C8H2I4O4 [C2/m], at 4.5 GPa by DFT-LDA => mean electron effective mass 1.29 m_e
orthorhombic Co3 Cr2 Ir3 [Fmmm], +1.5% axial strain in the [100] direction by PBEsol+DMFT => largest lasting moment of a d shell in the paramagnet 0.908 μB, largest instantaneous moment of a d shell 2.235 μB, mass enhancement of the quasiparticles 1.705
rhombohedral In3 Rh4 Sc1 [R$\bar{3}$m] by DFT (PBEsol) => elastic constant C33 306.0 GPa, elastic constant C44 47.71 GPa, Poisson's ratio (Hill average) 0.353, longitudinal speed of sound in a polycrystal 4.895 km/s, transverse speed of sound in a polycrystal 2.336 km/s, elastic Debye temperature 309.5 K
monoclinic Ge3 Rb2 Te5 [C2/m] by DFT (PBEsol) => shear modulus (Hill average) 7.76 GPa, Young's modulus (Hill average) 20.43 GPa, Poisson's ratio (Hill average) 0.316, longitudinal speed of sound in a polycrystal 2.436 km/s, transverse speed of sound in a polycrystal 1.263 km/s, elastic Debye temperature 128.6 K